How well do first-principles methods describe NaOH·H2O (Pbca)?

Formation energy: calculated: r2SCAN+rVV10 -1.298 eV/atom; DFT (r2SCAN) -1.259 eV/atom | expt.: -173.24 kcal/mol for NaOH(H2O), or -1.2521 eV/atom (formation enthalpy); -732.7 kJ/mol for NaOH(H2O), or -1.266 eV/atom (formation enthalpy, 298 K); -735 kJ/mol for NaOH(H2O), or -1.27 eV/atom (formation enthalpy, 298 K); -175.56 kcal/mol for NaOH(H2O), or -1.2688 eV/atom (formation enthalpy, 298.15 K)
Density: calculated: HSE06+D3 1.839 g/cm³; r2SCAN+rVV10 1.89 g/cm³; DFT (r2SCAN) 1.8 g/cm³ | expt.: 1.72 g/cm³ (orthorhombic); 1710 kg/m³, or 1.71 g/cm³